Simulation summary

We ran r2SCAN+rVV10 on PbSb2Se2S2 (No. 166) and found that its density-of-states mass of the electrons is 0.17 mₑ, its electron mass in the lightest direction is 0.16 mₑ, its electron mass in the heaviest direction is 0.27 mₑ, its electrons' distance to the next band at their edge is 1.01 eV, its density-of-states mass of the holes is 0.23 mₑ and its hole mass in the lightest direction is 0.23 mₑ. When IrSeBr (No. 216) is calculated with r2SCAN+rVV10, the density-of-states mass of the electrons is 0.91 mₑ, the electron mass in the lightest direction is 0.45 mₑ, the electron mass in the heaviest direction is 0.448 mₑ, the electrons' distance to the next band at their edge is 0.61 eV, the density-of-states mass of the holes is 5.543 mₑ and the hole mass in the lightest direction is 1.489 mₑ. We ran DFT-r2SCAN on CrSeBr (P42/mmc) and found that its density-of-states mass of the electrons is 0.38 mₑ, its electron mass in the lightest direction is 0.05 mₑ, its electron mass in the heaviest direction is 3.26 mₑ, its electrons' distance to the next band at their edge is 0.27 eV, its density-of-states mass of the holes is 1.26 mₑ and its hole mass in the lightest direction is 0.09 mₑ. When niobium oxide dibromide (NbOBr2) (No. 5) is calculated with r2SCAN+rVV10, the density-of-states mass of the electrons is 1.71 mₑ, the electron mass in the lightest direction is 0.48 mₑ, the electron mass in the heaviest direction is 11.43 mₑ, the electrons' distance to the next band at their edge is 0.62 eV, the density-of-states mass of the holes is 14.50 mₑ and the hole mass in the lightest direction is 4.95 mₑ. We ran r2SCAN+rVV10 on CsCl-type CsI (Pm-3m) and found that its density-of-states mass of the electrons is 0.96 mₑ, its electron mass in the lightest direction is 0.55 mₑ, its electron mass in the heaviest direction is 0.55 mₑ, its electrons' distance to the next band at their edge is 0.00 eV, its density-of-states mass of the holes is 3.67 mₑ and its hole mass in the lightest direction is 1.16 mₑ. In experiments on it, the electron mass is 0.96 m_e (CsCl type, polaron mass). When ZnHgGeS4 (No. 82) is calculated with DFT-r2SCAN, the density-of-states mass of the electrons is 0.24 mₑ, the electron mass in the lightest direction is 0.24 mₑ, the electron mass in the heaviest direction is 0.28 mₑ, the electrons' distance to the next band at their edge is 1.52 eV, the density-of-states mass of the holes is 2.88 mₑ and the hole mass in the lightest direction is 0.70 mₑ. When CsPb2Ta3O10 (Amm2) is calculated with DFT-r2SCAN, the density-of-states mass of the electrons is 1.69 mₑ, the electron mass in the lightest direction is 0.41 mₑ, the electrons' distance to the next band at their edge is 0.00 eV, the density-of-states mass of the holes is 1.93 mₑ, the hole mass in the lightest direction is 0.56 mₑ and the holes' distance to the next band at their edge is 0.22 eV. When YAlGeO5 (Pbam) is calculated with DFT-r2SCAN, the density-of-states mass of the electrons is 0.51 mₑ, the electron mass in the lightest direction is 0.48 mₑ, the electron mass in the heaviest direction is 0.56 mₑ, the electrons' distance to the next band at their edge is 0.52 eV, the density-of-states mass of the holes is 11.67 mₑ and the hole mass in the lightest direction is 3.62 mₑ. We ran r2SCAN+rVV10 on SnHgTl2S4 (No. 121) and found that its density-of-states mass of the electrons is 0.59 mₑ, its electron mass in the lightest direction is 0.45 mₑ, its electron mass in the heaviest direction is 0.67 mₑ, its electrons' distance to the next band at their edge is 1.31 eV, its density-of-states mass of the holes is 0.71 mₑ and its hole mass in the lightest direction is 0.48 mₑ. We ran r2SCAN+rVV10 on CdLiSb (No. 62) and found that its density-of-states mass of the electrons is 0.35 mₑ, its electron mass in the lightest direction is 0.09 mₑ, its electron mass in the heaviest direction is 3.10 mₑ, its electrons' distance to the next band at their edge is 0.62 eV, its density-of-states mass of the holes is 0.66 mₑ and its hole mass in the lightest direction is 0.21 mₑ. We ran r2SCAN+rVV10 on chalcopyrite cadmium silicon arsenide and found that its density-of-states mass of the electrons is 0.08 mₑ, its electron mass in the lightest direction is 0.08 mₑ, its electron mass in the heaviest direction is 0.09 mₑ, its electrons' distance to the next band at their edge is 0.23 eV, its density-of-states mass of the holes is 0.31 mₑ and its hole mass in the lightest direction is 0.17 mₑ. When LaCuSe2 (P21/c) is calculated with DFT-r2SCAN, the density-of-states mass of the electrons is 0.53 mₑ, the electron mass in the lightest direction is 0.34 mₑ, the electron mass in the heaviest direction is 1.48 mₑ, the electrons' distance to the next band at their edge is 0.99 eV, the density-of-states mass of the holes is 0.67 mₑ and the hole mass in the lightest direction is 0.22 mₑ.